r2SCAN+U predicts that hexagonal TiNb2O5 (P63/mmc) has an E_form of -2.63 eV per atom.

DFT-r2SCAN gives tetragonal AcFe2Ge2 (I4/mmm) an E_form of -0.37 eV per atom.

DFT-r2SCAN predicts that monoclinic NiInC (Pm) has an E_form of -0.08 eV per atom.

r2SCAN+rVV10 predicts that TiMoCo2Ge2 (Pmn21) has an E_form of -0.36 eV per atom.